{"compound": "fluorinated α-Al2O3 (0001) surface with an F coverage of 10.2 nm⁻²", "system": "reaction Al(NH2)2* + F* → Al vacancy + AlF(NH2)2(g) at a top Al atom (originally bonded to 3 F and 3 O), surface: rebuilt, cell area: 1.37 nm²", "method": "RPBE//r2SCAN+rVV10", "remark": "not checked against measurements; the surface has many rebuilt forms, and lower ones may exist", "etch product desorption energy [eV]": 4.18}
{"compound": "(111) surface of CaF2", "system": "reaction CaH2* → Ca vacancy + CaH2(g) at a top Ca atom (originally bonded to 7 F), surface unit cell of 1.52 nm²", "method": "rev-vdW-DF2//r2SCAN+rVV10", "remark": "not checked against measurements", "etch product desorption energy [eV]": 5.63}
{"compound": "GaF3(01-12) with one added GaF3 unit", "system": "reaction Ga(C2H5)2* + F* → GaF(C2H5)2(g) at the added Ga atom (originally bonded to 6 F), 2.01 nm² cell", "method": "HSE06-D3(BJ)//r2SCAN+rVV10", "remark": "not checked against measurements", "etch product desorption energy [eV]": 2.61}
{"compound": "hexacoordinate site on the (100) face of ScF3", "system": "reaction Sc(Me2amd)3* → Sc vacancy + Sc(Me2amd)3(g) (Me2amd = N,N'-dimethylacetamidinate) at a top Sc atom (originally bonded to 6 F), surface unit cell of 1.62 nm²", "method": "HSE06-D3(BJ)//r2SCAN+rVV10", "remark": "not checked against measurements; a state may be metastable; includes a rearrangement of the surface; the vacancy's form may be peculiar to r2SCAN+rVV10", "etch product desorption energy [eV]": 3.84}
{"compound": "α-AlF3(01-12) with one added AlF3 unit", "system": "reaction Al(CF3COO)2* + F* → AlF(CF3COO)2(g) at the added Al atom (originally bonded to 5 F), 1.92 nm² cell", "method": "HSE06-D3(BJ)//r2SCAN+rVV10", "remark": "not checked against measurements", "etch product desorption energy [eV]": 4.00}
{"compound": "fluorinated (-111) surface of monoclinic HfO2 with 18.3 F atoms per nm²", "system": "reaction Hf(PEt3)* + 4 F* → Hf vacancy + HfF4(PEt3)(g) at a top Hf atom (originally bonded to 6 F; already out on the surface, 6.3 Å from its lattice site), surface: rebuilt, cell area: 1.31 nm²", "method": "rev-vdW-DF2//r2SCAN+rVV10", "remark": "not checked against measurements; the surface has many rebuilt forms, and lower ones may exist; the surface is metastable, as it has a lower form", "etch product desorption energy [eV]": 2.83}